- orthorhombic Ca7 In2 N2 Tl1 (Cmmm, no. 65): r²SCAN+rVV10, from the Fermi surface average plasma frequency 3.23 eV
- triclinic Cr4 K8 N2 O24 U1 (P1̄, no. 2): r2SCAN (remark: without LO-TO splitting) highest Γ-point phonon frequency 1407 cm⁻¹
- Ca2La2O(BO3)2F2 (P-62m): r2SCAN ρ 4.57 g/cc, formation energy ΔEcp relative to the most competing phases 65 meV per atom, cohesive energy Ec 6.54 eV/atom
- orthorhombic BaI2 (Pnma): r²SCAN+rVV10 frequency of the lowest-lying optical mode 28 cm⁻¹, frequency of the highest phonon mode 138 cm⁻¹